Relaxed structures from a DFT study of these cases:
- Si on Ga's site with added H near the interface of Al2O3 on cation-terminated In0.5Ga0.5As(001)
- Si on Ga's site near the interface of Al2O3 on cation-terminated In0.5Ga0.5As(001)

They can include metastable forms and reference structures, such as a clean host or a free molecule. Learned potentials proposed many of the starting structures, and made any amorphous part.

A periodic cell (Al58As48Ga27H3In28O98Si, charge +2), relaxed in r2SCAN:
263
Lattice="11.849 0 0 0 11.7451 0 0.4268 0.5867 31.418" pbc="T T T"
In 0.469 0.116 0.048
In 6.535 5.624 0.011
Ga 9.101 3.134 0.099
O 7.892 10.601 0.133
Ga 2.66 3.313 0.233
In 11.449 6.59 0.268
In 6.142 0.057 0.457
Ga 2.91 9.164 0.85
Ga 8.985 9.273 0.842
As 4.393 4.733 1.512
As 7.66 1.803 1.66
As 10.266 4.705 1.66
As 7.545 7.46 1.739
As 1.692 1.658 1.82
As 1.56 7.457 1.829
As 10.56 10.776 1.882
As 4.431 10.617 2.001
In 0.053 3.202 3.102
In 5.93 3.254 3.063
Ga 9.029 0.353 3.216
Ga 3.118 6.07 3.178
Ga 8.89 6.061 3.231
In 6.003 8.944 3.266
In 0.088 9.102 3.3
Ga 3.015 0.332 3.381
As 1.698 4.613 4.619
As 7.644 10.514 4.615
As 4.472 1.78 4.709
As 10.322 1.823 4.711
As 7.533 4.609 4.686
As 4.346 7.575 4.732
As 10.306 7.554 4.666
As 1.698 10.525 4.785
In 6.039 0.214 6.106
In 11.898 0.286 6.139
Ga 3.041 3.191 6.131
In 0.107 6.102 6.087
In 5.987 6.11 6.149
Ga 8.963 9.045 6.11
Ga 8.93 3.207 6.167
Ga 3.033 9.057 6.215
As 1.682 1.723 7.62
As 7.599 1.691 7.626
As 4.383 4.646 7.62
As 10.337 4.667 7.607
As 1.658 7.562 7.637
As 7.595 7.592 7.614
As 4.422 10.535 7.635
As 10.317 10.513 7.593
In 5.972 3.156 9.05
Ga 3.033 0.245 9.074
Ga 8.963 0.213 9.057
In 11.918 3.183 9.066
Ga 3.037 6.101 9.069
Ga 8.979 6.127 9.054
In 5.985 9.036 9.083
In 11.887 9.036 9.06
As 10.343 1.672 10.541
As 7.585 4.644 10.505
As 1.641 10.503 10.53
As 7.601 10.496 10.546
As 4.397 1.707 10.569
As 1.672 4.648 10.556
As 4.402 7.535 10.561
As 10.322 7.568 10.593
Ga 8.922 3.135 11.909
Ga 2.99 9.002 11.944
In 6.021 0.231 11.99
Ga 3.051 3.21 11.995
In 6.046 6.107 12.027
In 12.002 6.152 12.033
Ga 8.907 9.013 12.017
In 11.919 11.954 12.035
As 4.407 10.427 13.347
As 10.165 4.758 13.365
As 1.715 1.696 13.451
As 7.618 1.725 13.499
As 4.457 4.613 13.48
As 10.248 10.497 13.51
As 1.65 7.647 13.576
As 7.608 7.56 13.579
H 10.895 3.771 14.276
Ga 3.114 11.901 14.755
Ga 3.124 6.131 14.877
In 5.959 9.086 14.927
Si 8.949 12.002 14.856
In 5.985 3.161 15.051
Ga 8.931 6.073 15.084
In 11.745 8.978 15.087
In 0.322 2.627 15.447
As 1.593 10.638 16.219
As 4.536 1.381 16.338
As 1.909 4.526 16.349
As 7.51 10.756 16.266
As 4.466 7.543 16.466
As 10.298 1.18 16.553
As 7.66 4.513 16.558
As 10.369 7.381 16.685
Ga 2.831 9.016 17.532
Ga 8.819 9.137 17.544
Ga 3.179 2.831 17.681
In 6.455 6.457 17.82
Ga 8.931 2.704 17.928
In 0.588 5.964 18.003
O 1.474 7.881 18.204
In 6.097 0.436 18.334
O 7.382 8.222 18.377
O 1.675 2.089 18.604
In 1.256 11.745 18.567
O 7.859 1.499 18.932
O 4.424 3.356 18.941
H 9.839 3.556 18.853
O 2.85 10.222 19.022
O 8.753 10.217 19.135
O 3.427 6.048 19.503
O 4.311 0.763 19.615
O 0.717 4.711 19.715
O 5.764 10.329 19.656
Al 4.634 4.866 19.795
O 6.126 5.86 19.805
Al 0.968 8.428 19.767
Al 7.243 9.348 19.768
O 11.327 9.322 19.809
Al 1.17 3.015 20.047
O 11.78 11.736 20.117
Al 10.193 10.743 20.153
Al 4.084 10.837 20.174
Al 4.417 2.292 20.619
O 11.891 7.127 20.625
Al 8.054 1.519 20.762
O 11.508 2.565 20.807
O 6.312 2.234 20.901
O 2.348 8.377 20.877
Al 3.175 6.851 20.992
O 9.633 0.57 21.093
O 2.628 3.002 21.056
Al 0.501 5.576 21.244
O 7.213 8.268 21.198
O 4.794 4.057 21.382
Al 6.248 6.747 21.378
O 8.604 3.156 21.474
Al 10.911 8.473 21.458
O 9.545 9.707 21.504
Al 11.473 0.931 21.714
O 3.256 10.656 21.803
Al 10.331 3.347 21.93
Al 6.761 3.724 21.922
O 7.388 11.948 21.904
O 2.167 5.7 21.954
O 4.606 6.971 21.988
O 4.342 1.232 22.19
O 10.968 4.992 22.19
O 1.315 0.981 22.413
Al 3.098 4.127 22.436
O 6.967 5.474 22.372
Al 2.197 9.296 22.425
O 9.854 7.469 22.488
O 0.368 9.16 22.489
Al 6.03 1.108 22.625
Al 8.443 8.636 22.551
Al 9.018 11.498 22.81
Al 2.919 12.123 22.865
O 10.892 11.504 23.072
O 11.054 2.348 23.215
O 6.565 2.719 23.36
Al 10.284 6.088 23.493
O 1.631 3.804 23.593
O 2.893 8.128 23.595
O 4.188 4.783 23.699
O 8.54 10.018 23.733
Al 1.117 2.108 23.822
Al 3.833 6.593 23.832
Al 11.867 10.301 23.844
O 8.867 1.207 23.924
O 7.599 7.729 23.856
O 1.857 10.388 24.047
Al 7.272 6.028 24.072
O 8.969 5.215 24.236
O 6.206 0.478 24.376
O 2.842 1.337 24.381
O 11.778 6.409 24.411
Al 7.368 1.797 24.612
Al 1.205 5.157 24.732
O 5.32 6.837 24.736
Al 10.345 1.691 24.883
Al 2.439 9.009 25.074
Al 8.186 8.965 25.142
O 12.126 1.476 25.228
Al 5.07 4.645 25.245
O 2.655 5.989 25.243
O 11.054 9.585 25.224
O 6.826 4.796 25.253
O 6.376 9.565 25.417
O 9.498 7.589 25.551
Al 8.571 4.159 25.704
Al 11.431 7.807 25.705
O 10.274 3.379 25.753
Al 3.727 1.479 25.913
Al 5.426 8.177 25.915
Al 6.101 11.246 25.86
O 4.666 3.032 25.971
O 7.865 2.539 26.075
O 1.276 8.347 26.189
O 3.756 8.778 26.194
O 9.772 0.513 26.252
O 1.067 4.329 26.299
O 4.594 11.811 26.548
O 8.622 9.716 26.724
Al 10.309 10.528 26.706
Al 0.762 1.069 26.846
O 4.56 5.369 26.896
Al 2.652 5.125 27.026
O 11.175 6.585 27.036
O 2.417 1.506 27.137
Al 11.443 3.686 27.079
Al 9.408 6.664 27.055
O 6.618 7.477 27.078
O 12.116 11.194 27.055
O 6.968 12.072 27.204
O 8.768 5.046 27.253
Al 8.488 1.281 27.362
Al 2.628 8.121 27.581
Al 4.888 3.675 27.742
O 11.566 2.091 27.861
O 1.948 6.478 27.971
Al 5.636 6.338 28.119
Al 7.663 8.838 28.057
O 3.134 3.828 28.212
O 10.853 9.456 28.208
Al 12.139 6.222 28.439
O 4.203 7.579 28.375
Al 5.44 12.119 28.365
O 4.937 2.104 28.472
O 8.853 2.665 28.541
O 6.306 4.619 28.463
O 8.896 7.465 28.474
O 6.091 9.712 28.455
Al 12.234 10.432 28.615
Al 8.051 4.219 28.717
O 11.775 4.512 28.677
O 1.985 9.544 28.671
Al 3.105 1.969 28.772
O 9.257 12.043 28.801
Al 10.555 1.439 29.215
O 3.737 11.916 29.16
Al 5.212 8.568 29.431
Al 10.026 8.478 29.465
O 8.47 9.501 29.54
O 6.198 7.111 29.743
O 11.464 7.192 29.676
O 11.76 11.792 29.708
Al 3.042 10.482 29.759
Al 8.098 11.161 29.788
O 6.545 12.037 29.832
O 1.736 2.15 29.922
Al 0.645 3.551 30.017
O 8.339 4.744 30.436
O 10.901 2.691 30.568
O 4.186 9.376 30.581
H 4.135 3.26 30.685
O 1.491 4.665 31.073
O 10.48 8.802 31.192
O 2.139 10.774 31.241

A periodic cell (Al58As48Ga27H3In28O98Si), relaxed in r2SCAN:
263
Lattice="11.849 0 0 0 11.7451 0 0.4268 0.5867 31.418" pbc="T T T"
In 6.538 5.638 0.019
In 0.467 0.12 0.06
Ga 9.104 3.147 0.097
O 7.88 10.603 0.129
Ga 2.669 3.32 0.243
In 11.434 6.614 0.272
In 6.133 0.073 0.447
Ga 8.98 9.286 0.85
Ga 2.916 9.185 0.857
As 4.387 4.757 1.506
As 7.639 1.834 1.64
As 10.256 4.726 1.659
As 7.535 7.483 1.744
As 1.679 1.682 1.825
As 1.551 7.484 1.819
As 10.55 10.797 1.881
As 4.424 10.651 2.002
In 0.047 3.234 3.118
In 5.92 3.286 3.075
Ga 9.008 0.394 3.198
Ga 3.106 6.1 3.175
Ga 8.883 6.091 3.243
In 6 8.983 3.277
In 0.086 9.128 3.309
Ga 3.005 0.365 3.395
As 1.687 4.661 4.615
As 7.629 10.582 4.6
As 4.455 1.82 4.717
As 10.283 1.865 4.693
As 7.513 4.65 4.69
As 4.328 7.613 4.716
As 10.296 7.593 4.667
As 1.682 10.563 4.788
In 6.03 0.267 6.134
In 11.853 0.324 6.125
Ga 3.022 3.244 6.144
In 0.095 6.142 6.107
Ga 8.953 9.12 6.096
Ga 8.911 3.25 6.184
In 5.964 6.16 6.161
Ga 3.026 9.096 6.221
As 1.606 1.789 7.575
As 4.369 4.695 7.628
As 10.314 4.718 7.606
As 1.643 7.618 7.638
As 7.564 7.701 7.563
As 4.404 10.578 7.633
As 10.301 10.559 7.605
As 7.587 1.742 7.651
Ga 2.957 0.309 9.012
Ga 8.952 6.254 8.999
Ga 8.958 0.265 9.101
In 5.974 3.23 9.098
In 11.87 3.218 9.104
Ga 3.012 6.153 9.086
In 5.988 9.109 9.12
In 11.884 9.091 9.094
As 7.597 4.812 10.435
As 4.292 1.76 10.463
As 1.616 4.72 10.548
As 1.624 10.584 10.536
As 10.287 1.738 10.599
As 4.391 7.595 10.559
As 10.314 7.616 10.587
As 7.599 10.56 10.6
In 5.934 0.36 11.915
Ga 8.857 3.314 11.914
Ga 3.001 3.251 11.96
In 6.016 6.138 12.046
Ga 2.981 9.066 11.951
In 11.91 0.284 12.085
In 11.888 6.129 12.098
Ga 8.925 9.043 12.062
As 7.292 2.079 13.2
As 4.404 10.511 13.332
As 1.676 1.813 13.479
As 10.32 4.581 13.541
As 4.344 4.705 13.467
As 1.66 7.634 13.525
As 7.654 7.54 13.578
As 10.423 10.383 13.576
H 8.744 1.091 14.251
Ga 3.09 11.999 14.739
In 6.038 9.156 14.848
Ga 3.037 6.154 14.909
In 5.893 3.26 14.958
In 11.929 3.161 15.098
Ga 9.027 6.017 15.073
In 11.875 8.881 15.134
Si 9.356 11.801 15.14
As 1.647 10.668 16.206
As 4.519 1.469 16.316
As 7.58 10.759 16.288
As 4.542 7.579 16.363
As 7.635 4.491 16.516
As 1.78 4.69 16.469
As 10.528 1.448 16.651
As 10.388 7.374 16.72
Ga 2.943 9.043 17.421
Ga 8.804 9.079 17.528
Ga 3.107 2.911 17.63
In 6.448 6.431 17.786
Ga 8.888 2.769 17.975
In 0.618 0.383 18.142
O 1.566 7.984 18.151
In 6.087 0.429 18.282
In 0.544 6.16 18.3
O 7.389 8.167 18.391
O 1.685 2.123 18.617
O 7.868 1.477 18.925
O 4.377 3.34 18.941
H 9.715 3.654 18.948
O 2.81 10.039 19.094
O 8.78 10.164 19.132
O 3.401 6.025 19.513
O 4.339 0.716 19.602
Al 1.366 8.954 19.591
O 5.749 10.277 19.637
O 0.771 4.629 19.78
Al 4.619 4.847 19.785
O 6.106 5.843 19.789
Al 7.241 9.314 19.75
O 11.508 9.322 19.795
O 11.748 11.729 20.044
Al 1.197 2.962 20.087
Al 10.234 10.652 20.139
Al 4.057 10.8 20.141
O 11.867 6.981 20.483
Al 4.411 2.257 20.582
Al 8.056 1.476 20.748
O 11.508 2.503 20.815
O 6.315 2.205 20.892
O 2.319 8.331 20.947
Al 3.148 6.822 20.998
O 9.621 0.5 21.109
O 2.647 2.942 21.102
O 7.233 8.234 21.19
Al 0.516 5.526 21.26
Al 11.045 8.349 21.333
O 4.804 4.034 21.373
Al 6.247 6.727 21.357
O 9.644 9.561 21.429
O 8.611 3.106 21.483
Al 11.472 0.86 21.667
O 3.241 10.629 21.803
Al 10.34 3.293 21.932
Al 6.75 3.697 21.9
O 7.387 11.925 21.914
O 2.18 5.673 22.003
O 4.601 6.942 21.985
O 4.35 1.208 22.176
O 11.006 4.916 22.227
O 6.978 5.447 22.349
O 1.3 0.936 22.404
Al 3.119 4.088 22.445
O 9.933 7.395 22.457
Al 8.536 8.566 22.493
O 0.381 9.073 22.507
Al 2.201 9.26 22.466
Al 6.031 1.093 22.607
Al 9.02 11.496 22.808
Al 2.922 12.114 22.829
O 10.898 11.456 23.053
O 11.055 2.318 23.238
O 6.567 2.703 23.351
Al 10.322 6.035 23.481
O 1.648 3.757 23.61
O 2.92 8.108 23.632
O 4.207 4.758 23.698
O 8.583 9.971 23.671
Al 1.098 2.068 23.805
Al 3.844 6.566 23.803
O 7.64 7.691 23.821
Al 11.847 10.23 23.818
O 8.871 1.178 23.943
Al 7.321 5.99 24.036
O 1.832 10.34 24.067
O 8.994 5.177 24.23
O 6.209 0.465 24.372
O 2.845 1.3 24.365
O 11.793 6.368 24.433
Al 7.367 1.785 24.602
Al 1.222 5.115 24.731
O 5.314 6.812 24.738
Al 10.353 1.675 24.892
Al 8.203 8.941 25.094
Al 2.438 8.986 25.097
O 12.131 1.458 25.236
Al 5.081 4.667 25.247
O 6.842 4.793 25.245
O 11.055 9.553 25.232
O 2.67 5.947 25.252
O 6.382 9.545 25.385
O 9.502 7.564 25.548
Al 8.576 4.143 25.706
Al 11.436 7.772 25.703
O 10.274 3.358 25.773
Al 6.11 11.227 25.848
Al 3.733 1.472 25.891
Al 5.425 8.162 25.896
O 4.668 3.036 25.966
O 7.863 2.525 26.069
O 1.278 8.316 26.21
O 3.76 8.763 26.219
O 9.78 0.497 26.265
O 1.069 4.308 26.31
O 4.604 11.805 26.537
O 8.618 9.701 26.689
Al 10.314 10.506 26.694
Al 0.773 1.05 26.846
O 4.566 5.367 26.909
Al 2.654 5.11 27.024
O 11.17 6.569 27.048
O 2.427 1.497 27.125
Al 11.45 3.667 27.087
Al 9.406 6.653 27.054
O 6.6 7.475 27.082
O 12.127 11.175 27.059
O 6.977 12.052 27.198
O 8.761 5.04 27.252
Al 8.49 1.274 27.362
Al 2.627 8.1 27.6
Al 4.892 3.666 27.738
O 11.575 2.071 27.867
O 1.945 6.456 27.984
Al 7.65 8.839 28.03
Al 5.628 6.337 28.132
O 3.139 3.815 28.211
O 10.841 9.454 28.207
Al 5.439 12.101 28.348
O 4.19 7.563 28.41
O 6.072 9.715 28.431
O 4.944 2.091 28.463
O 8.839 2.664 28.536
O 6.302 4.615 28.474
Al 12.134 6.208 28.45
O 8.885 7.466 28.463
Al 12.23 10.419 28.62
Al 8.047 4.219 28.718
O 11.771 4.497 28.683
O 1.979 9.527 28.686
Al 3.11 1.96 28.762
O 9.255 12.047 28.813
O 3.734 11.905 29.143
Al 10.569 1.422 29.223
Al 5.212 8.573 29.432
Al 10.007 8.478 29.459
O 8.45 9.504 29.516
O 6.209 7.123 29.744
O 11.451 7.19 29.676
O 11.762 11.778 29.714
Al 3.04 10.479 29.76
Al 8.091 11.162 29.787
O 6.535 12.028 29.823
O 1.738 2.136 29.912
Al 0.653 3.539 30.02
O 8.347 4.759 30.428
O 10.905 2.683 30.568
O 4.195 9.389 30.585
H 4.134 3.247 30.694
O 1.5 4.661 31.062
O 10.463 8.818 31.179
O 2.143 10.787 31.239

A periodic cell (Al58As48Ga27H3In28O98Si, charge +2), relaxed in HSE06:
263
Lattice="11.849 0 0 0 11.7451 0 0.4268 0.5867 31.418" pbc="T T T"
In 6.509 5.625 0.018
In 0.479 0.106 0.052
Ga 9.086 3.135 0.088
O 7.871 10.584 0.126
Ga 2.656 3.301 0.226
In 11.428 6.593 0.269
In 6.141 0.042 0.462
Ga 2.908 9.156 0.83
Ga 8.967 9.26 0.832
As 4.399 4.71 1.516
As 7.654 1.792 1.656
As 10.267 4.696 1.657
As 7.536 7.444 1.744
As 1.689 1.652 1.819
As 1.55 7.454 1.818
As 10.558 10.757 1.871
As 4.434 10.6 2
In 0.056 3.197 3.101
In 5.937 3.239 3.067
Ga 9.029 0.343 3.207
Ga 8.894 6.05 3.232
Ga 3.113 6.06 3.167
In 6.004 8.934 3.27
In 0.087 9.094 3.297
Ga 3.017 0.321 3.378
As 1.701 4.604 4.618
As 7.645 10.503 4.613
As 4.479 1.767 4.708
As 10.328 1.812 4.699
As 7.534 4.596 4.685
As 10.316 7.543 4.665
As 4.35 7.559 4.723
As 1.692 10.516 4.78
In 6.045 0.204 6.104
In 11.895 0.278 6.129
Ga 3.053 3.184 6.134
In 0.111 6.09 6.087
In 5.986 6.097 6.142
Ga 8.967 9.033 6.11
Ga 8.941 3.195 6.163
Ga 3.035 9.042 6.204
As 1.674 1.714 7.606
As 7.609 1.677 7.62
As 4.406 4.634 7.63
As 10.35 4.652 7.607
As 1.664 7.548 7.631
As 7.594 7.571 7.606
As 4.432 10.515 7.622
As 10.324 10.508 7.59
Ga 3.031 0.233 9.045
In 11.902 9.033 9.043
Ga 8.966 0.202 9.064
In 6.022 3.161 9.055
In 11.934 3.175 9.07
Ga 3.043 6.089 9.073
Ga 8.983 6.111 9.054
In 5.988 9.013 9.072
As 4.404 1.708 10.511
As 10.353 1.668 10.541
As 7.633 4.622 10.543
As 1.656 10.485 10.521
As 7.589 10.474 10.542
As 1.663 4.658 10.563
As 4.419 7.521 10.567
As 10.329 7.575 10.56
In 5.96 11.944 11.936
Ga 3.067 3.191 11.955
Ga 9.021 3.158 11.984
In 6.063 6.084 12.024
In 11.935 6.136 12.03
Ga 2.996 8.985 11.951
Ga 8.9 8.976 12.002
In 11.936 11.95 12.003
As 1.751 1.674 13.408
As 7.561 1.678 13.418
As 4.394 10.42 13.371
As 4.465 4.6 13.475
As 10.39 4.613 13.508
As 10.264 10.47 13.478
As 7.642 7.503 13.586
As 1.64 7.618 13.555
Si 8.86 11.924 14.745
Ga 3.085 11.895 14.798
In 0.234 3.155 14.88
Ga 3.135 6.135 14.884
In 5.999 9.073 14.893
In 5.993 3.132 15.027
Ga 9.016 5.987 15.062
In 11.741 8.937 15.064
H 9.321 2.793 15.294
As 10.076 1.749 16.085
As 1.487 10.682 16.241
As 1.929 4.524 16.338
As 7.529 10.729 16.268
As 4.542 1.378 16.351
As 4.446 7.61 16.44
As 7.598 4.541 16.588
As 10.386 7.352 16.686
Ga 2.781 9.055 17.522
Ga 8.834 9.097 17.555
Ga 3.167 2.822 17.687
In 6.383 6.501 17.817
Ga 8.806 2.794 18.032
In 0.618 5.961 17.987
O 1.471 7.885 18.224
In 6.086 0.424 18.332
O 7.38 8.219 18.384
O 1.693 2.084 18.643
In 1.295 11.76 18.615
H 9.859 3.521 18.905
O 7.849 1.475 18.951
O 4.406 3.359 18.953
O 2.869 10.258 19.014
O 8.772 10.199 19.132
O 3.42 6.045 19.517
O 4.331 0.766 19.629
O 0.713 4.716 19.713
O 5.781 10.339 19.656
Al 4.625 4.864 19.809
O 6.108 5.869 19.798
Al 0.955 8.407 19.789
Al 7.254 9.346 19.771
O 11.334 9.32 19.84
Al 1.176 3.024 20.064
O 11.759 11.745 20.104
Al 10.194 10.731 20.174
Al 4.101 10.845 20.184
Al 4.421 2.297 20.63
O 11.882 7.122 20.647
Al 8.049 1.508 20.79
O 11.512 2.568 20.816
O 6.317 2.237 20.911
O 2.348 8.382 20.876
Al 3.169 6.852 21.002
O 9.627 0.56 21.104
O 2.63 3.011 21.076
Al 0.495 5.57 21.249
O 7.208 8.265 21.2
O 4.801 4.055 21.391
Al 6.243 6.743 21.375
O 8.608 3.15 21.474
Al 10.909 8.469 21.477
O 9.536 9.694 21.509
Al 11.468 0.93 21.719
O 3.258 10.661 21.802
Al 10.332 3.342 21.937
Al 6.756 3.72 21.931
O 7.387 11.95 21.924
O 2.159 5.702 21.959
O 4.604 6.971 21.989
O 4.347 1.228 22.197
O 10.965 4.988 22.198
O 1.314 0.981 22.414
Al 3.092 4.135 22.449
O 6.97 5.472 22.366
Al 2.198 9.3 22.425
O 9.849 7.465 22.497
O 0.371 9.154 22.498
Al 6.031 1.109 22.642
Al 8.436 8.628 22.556
Al 9.022 11.492 22.821
Al 2.918 12.127 22.869
O 10.897 11.492 23.063
O 11.053 2.342 23.217
O 6.577 2.713 23.364
Al 10.285 6.089 23.502
O 1.629 3.805 23.601
O 2.894 8.13 23.588
O 4.185 4.795 23.7
O 8.538 10.008 23.731
Al 1.116 2.108 23.822
Al 3.831 6.599 23.834
Al 11.872 10.299 23.845
O 8.879 1.198 23.933
O 7.59 7.726 23.86
O 1.861 10.386 24.039
Al 7.287 6.021 24.065
O 8.97 5.214 24.238
O 6.216 0.48 24.387
O 2.84 1.338 24.382
O 11.777 6.409 24.416
Al 7.382 1.791 24.613
Al 1.205 5.16 24.736
O 5.306 6.839 24.751
Al 10.344 1.703 24.9
Al 2.438 9.006 25.065
Al 8.184 8.964 25.144
O 12.124 1.488 25.23
O 6.825 4.803 25.248
O 2.654 5.991 25.242
O 11.06 9.59 25.226
Al 5.065 4.679 25.251
O 6.377 9.573 25.428
O 9.501 7.591 25.546
Al 8.57 4.166 25.713
Al 11.431 7.812 25.706
O 10.276 3.391 25.76
Al 3.728 1.5 25.916
Al 5.424 8.184 25.925
Al 6.107 11.254 25.876
O 4.654 3.06 25.97
O 7.876 2.544 26.065
O 1.278 8.35 26.18
O 3.754 8.793 26.184
O 9.775 0.525 26.267
O 1.063 4.344 26.302
O 4.606 11.84 26.551
O 8.631 9.722 26.715
Al 10.314 10.536 26.705
Al 0.762 1.083 26.847
O 4.553 5.386 26.902
Al 2.648 5.138 27.026
O 11.173 6.599 27.039
O 2.416 1.517 27.135
Al 11.445 3.698 27.084
Al 9.408 6.676 27.054
O 6.622 7.485 27.08
O 12.116 11.209 27.051
O 6.974 12.087 27.215
O 8.761 5.064 27.253
Al 8.492 1.302 27.374
Al 2.63 8.135 27.571
Al 4.877 3.696 27.738
O 11.567 2.102 27.863
O 1.949 6.495 27.968
Al 5.635 6.351 28.119
Al 7.673 8.849 28.052
O 3.126 3.843 28.208
O 10.862 9.47 28.204
Al 12.142 6.233 28.438
O 4.208 7.599 28.355
Al 5.442 12.156 28.367
O 4.93 2.129 28.472
O 8.826 2.689 28.532
O 6.296 4.636 28.457
O 8.901 7.479 28.471
O 6.111 9.713 28.46
Al 0.394 10.444 28.606
Al 8.035 4.237 28.718
O 11.779 4.523 28.676
O 1.994 9.564 28.655
Al 3.101 1.986 28.769
O 9.256 12.073 28.819
Al 10.579 1.434 29.221
O 3.744 11.933 29.151
Al 5.217 8.575 29.419
Al 10.033 8.49 29.457
O 8.488 9.521 29.52
O 11.477 7.206 29.675
Al 3.053 10.497 29.744
O 11.773 11.796 29.706
O 6.179 7.11 29.751
Al 8.089 11.172 29.779
O 6.54 12.055 29.836
O 1.729 2.151 29.915
Al 0.642 3.552 30.016
O 8.315 4.751 30.442
O 10.892 2.7 30.556
O 4.186 9.383 30.563
H 4.131 3.246 30.674
O 1.49 4.653 31.074
O 10.462 8.786 31.19
O 2.151 10.781 31.224
